monoclinic PNO$_{2}$F$_{6}$ (space group C2/m), at 3 GPa
functional: HISS
calculated direct band gap: 7.179 eV

monoclinic CaMgIn$_{2}$I$_{6}$ (space group Pm)
functional: HISS
calculated direct band gap: 3.654 eV

Cd2HgS2Te (space group Imm2), -1.5% biaxial strain in the (010) plane
functional: MVS
calculated direct band gap: 1.282 eV

triclinic NbTe$_{2}$Br$_{2}$ (space group P$\bar{1}$), under biaxial strain of +4.5% in the (001) plane, other dimensions fixed
functional: r2SCAN+D3(BJ)
calculated direct band gap: 0.673 eV

trigonal RbPtO$_{6}$I (space group P312)
functional: DD-RSH-CAM
calculated direct band gap: 5.860 eV

monoclinic ZrSSe (space group P2$_{1}$/m), under biaxial strain of +1.5% in the (100) plane, other dimensions fixed
functional: rVV10
calculated direct band gap: 0.740 eV

CdZn5S4Se2 (space group P3m1)
functional: GGA-PBEsol
calculated direct band gap: 0.768 eV

NaIrTe2 (space group P63/mmc)
functional: DSH
calculated direct band gap: 1.306 eV

orthorhombic KNbO$_{3}$, +3.38% shear deformation between [001] and [100]
functional: HISS
calculated direct band gap: 5.240 eV

2H-SiC (space group P6$_{3}$mc)
functional: DSH
calculated direct band gap: 5.299 eV
expt.: SiC (3C, F-43m): smallest direct gap 6.0 eV (298 K)

cubic SrHe$_{2}$TiF$_{6}$ (space group Fm$\bar{3}$m), lattice fixed to that of CaHe$_{2}$TiF$_{6}$
functional: r²SCAN
calculated direct band gap: 5.803 eV

Mg2SeTe (space group R-3m), +0.5% uniaxial strain along [1-100]
functional: LAK
calculated direct band gap: 1.873 eV

rhombohedral ordered Sn$_{0.25}$Ge$_{0.75}$Se$_{0.5}$Te$_{0.5}$ (space group R3m)
functional: HSE
calculated direct band gap: 0.742 eV
directional harmonic mean hole mass ⟨1/m$_{h}$*⟩⁻¹: 0.184 mₑ

tetragonal BeZn$_{4}$Se$_{5}$ (space group I$\bar{4}$m2)
functional: r2SCAN+D4
calculated direct band gap: 2.238 eV

monoclinic ordered Ga$_{0.4}$Al$_{0.6}$P (space group C2), lattice fixed to that of Ga$_{2}$Al$_{3}$As$_{5}$
functional: HSE
calculated direct band gap: 2.615 eV

trigonal Al$_{2}$BP$_{3}$ (space group P3m1), under biaxial strain of -1% in the (0001) plane
functional: rSCAN
calculated direct band gap: 1.627 eV